Computed values

RPBE//r²SCAN+rVV10 run on α-cristobalite SiO2(101) with 4.9 single silanols per nm², reaction O-Mo(NtBu)2(NMe2)* + H2O + H2O → O-Mo(NtBu)2(OH)* + HNMe2 + H2O (co-reactant's ligand exchange; following O-H* + Mo(NtBu)2(NMe2)2 → O-Mo(NtBu)2(NMe2)* + HNMe2; the grafted Mo is bonded to one O of the surface), 1.63 nm² cell (remark: r2SCAN+rVV10 missed its lab check on barriers) finished: activation barrier (from the adsorbed state) = 0.05 eV, transition-state energy (relative to the separated reactants) = 0.33 eV, reverse barrier (from the adsorbed products) = 0.65 eV, overall barrier (largest rise from any state to a later one, desorption included) = 0.33 eV
ωB97M-V//r²SCAN+rVV10 with a CCSD(T) cluster correction run on Cl-covered Si(001)-2×1, strained by +1.5% in its plane, reaction SiH4(g) + Cl* → H* + SiH3Cl(g) (exchange with a surface group; the two bonds swap partners) at a surface Si atom, 2.44 nm² cell (remark: not checked against measurements) finished: activation barrier (from the adsorbed state) = 1.67 eV, transition-state energy (relative to the separated reactants) = 1.52 eV, reverse barrier (from the adsorbed products) = 1.68 eV, overall barrier (largest rise from any state to a later one, desorption included) = 1.67 eV